DFT results

With HSE, we obtain for Pd2PtSn (P4/mmm, no. 123) a softest optical mode frequency at q = 0 (negative if unstable) of 94.91 1/cm. With HSE, we obtain for Al3CuP2Se2 (P-4m2, no. 115) an average electron effective mass of 0.42 mₑ. Calculations on ordered CdSe0.5Te0.5 (Pmc21, no. 26) with r²SCAN yield a heat of formation of -0.65 eV per atom. With HSE, we obtain for C2Nb2V (R-3m, no. 166) a calculated energy gap of 0.00 eV. Calculations on Mg3ZnSi4As8 (P1) with GGA-PBEsol yield an average electron effective mass of 0.15 mₑ. Calculations on BrNaO6Ra2 (Fm-3m, no. 225) with r²SCAN+D3(BJ) yield a static relative permittivity of 11.1. With GGA-PBEsol, we obtain for InNiScZn (F-43m, no. 216) a softest optical mode frequency at q = 0 (negative if unstable) of 111.3 1/cm, an EPC constant λ of 0.358 and an electronic mean free path ℓ at room temperature of 5.873 nm. Calculations on ordered Ge0.5Si0.5O2 (Cmmm, no. 65) (-1% biaxial strain in the (001) plane) with r²SCANh yield a calculated energy gap of 5.15 eV. Calculations on ordered Zr0.5Hf0.5V2 (F-43m, no. 216) (on the lattice of ZrV4W) with r²SCAN (remark: without LO-TO splitting) yield a highest Γ-point phonon frequency of 284 1/cm. Calculations on ordered CuIn0.5Ga0.5S2 (I-4, no. 82) (+3.6% shear strain between [001] and [110]) with HISS yield a calculated energy gap of 2.33 eV. With GGA-PBEsol, we obtain for ordered Sn0.4375Si0.5625 (R3m, no. 160) (remark: without LO-TO splitting) a highest Γ-point phonon frequency of 451 1/cm. Calculations on AlTa2Zn (Amm2, no. 38) with HSE yield a density of states within about 0.4 eV of the Fermi energy of 0.350 states/eV per atom.